Calculations on BiLuOZn [P4/nmm] with HSE06 yield a computed minimum direct band gap of 0.66 eV, a density ρ of 9.73 g/cm³ and an energy above the convex hull of competing phases of 119 meV per atom.
Calculations on Cs2INa [R-3m] with HSE06 yield a net spin moment of 0.00 μB per atom.
With r2SCAN, we obtain for AlMgNaO3 [C2/m] a V/N of 9.3 A^3/atom.
With r2SCAN, we obtain for KO3V [Cmcm] a density ρ of 2.61 g/cm³, an energy above the convex hull of competing phases of 12 meV per atom and a cohesive energy of 5.34 eV/atom. Experiment gives KO3V (orthorhombic, Pbcm) a density of 2.9 g/cm³ (directly measured).
Calculations on BaS3Te [Pnma] with PBE yield a net spin moment of 0.00 μB per atom.
With PBE, we obtain for Li2NiN [P6/mmm] a density ρ of 3.27 g/cm³, a cohesive energy of 3.66 eV/atom and a N(E_F) of 0.34 per eV per atom.
Calculations on Ca2GaLi [Fm-3m] with r2SCAN yield a V/N of 26.0 A^3/atom.
With r2SCAN+U, we obtain for O4V2Zn [I4_1/a] a maximum magnetic moment on an individual atom of 1.50 μ_B, a μ_0M_s of 0.00 T and an E(lowest non-FM order) − E(FM) of -27 meV per magnetic atom. Measurements on O4V2Zn (spinel) find an ordered moment of 0.6 μB (for V, approximate, below Néel temperature).